First-principles data

Q: What does DD-PBE0 on HSE06 geometries give for a Hf–B defect pair (Hf$_{Al}$–B$_{Al}$) in aluminum nitride (charge 0, spin 1/2, about C1 symmetry, nucleus: Al with 4 N at 1.85 to 1.90 Å, 3.26 Å from the atom with the most spin) (remark: the isotropic part lacks core polarization)?
A: The isotropic component of the aluminum-27 hyperfine interaction is 48.8 MHz and the axial part b of the aluminum-27 hyperfine interaction (A∥ = A$_{iso}$ + 2b) is 2.42 MHz.